{"formula": "monoclinic hafnium dioxide", "case": "In-H pair (In_Hf–H_i), net magnetization 1 μB (q = +1), 0 μB (q = 0)", "xc": "HISS", "remark": "such values missed their lab check", "vertical emission energy for radiative capture of an electron by the defect in charge state +1 [eV]": 4.07}